Nb12TaMo3 (Amm2); PET-OMAD-S (machine-learned potential); formation energy per atom -0.04 eV/atom
Ba2SiSe5 (Cm), point defect V_Se^{×} (site 3 of 4), 32-atom cell, chemical potentials of the pure elements; r2SCAN meta-GGA; formation energy E_f 0.23 eV
Mg2NiAg (1 1 0) surface (Fm-3m), d_slab = 11.1 Å; EAM (force field); E_surf 0.65 J/m^2
LaAuZn2Si (Imm2); DFT-LDA (remark: doubtful: it includes the strain energy of another functional's geometry); formation energy per atom -0.57 eV/atom
Na2AgCl3 (C2/m); r2SCAN meta-GGA; computed widest DOS gap near the Fermi level E_F 3.038 eV; computed HOMO-LUMO energy gap ΔE_HL 3.038 eV
iridium monoboride (11-20) surface (P-6m2), d_slab = 13.6 Å; optB86b-vdW; electronic DOS in a window of about ±0.2 eV centered on the Fermi energy 0.449 states/eV per atom
C40 CrSi2 (P6222), Y substituting for Cr, 16.7% Y; HSE06 hybrid DFT; computed HOMO-LUMO energy gap ΔE_HL 0.000 eV
niobium diboride (P-3m1), point defect Ge_Nb, substituted fraction x = 1/18; HSE06 hybrid DFT; electronic DOS in a window of about ±0.4 eV centered on the Fermi energy 0.270 states/eV per atom
Sc2SbS (R3m), (11-20) surface, 3.7 Å film; r2SCAN meta-GGA; electronic DOS in a window of about ±0.2 eV centered on the Fermi energy 0.623 states/eV per atom
Y6C2NTe3 (0 1 0) surface (C2/m), d_slab = 11.3 Å; r2SCAN+SOC; electronic DOS in a window of about ±0.2 eV centered on the Fermi energy 0.402 states/eV per atom
IrSbTe (0 0 1) surface (P2_13), d_slab = 9.6 Å; HSE06 hybrid DFT; computed lowest direct band-gap energy E_dir 0.819 eV
Mg5Pt6Al (Immm), point defect V_Mg^{×} (site 1 of 3), 24-atom cell, chemical potentials of the pure elements; HSE06 hybrid DFT (remark: doubtful: it includes the strain energy of another functional's geometry); formation energy E_f 2.32 eV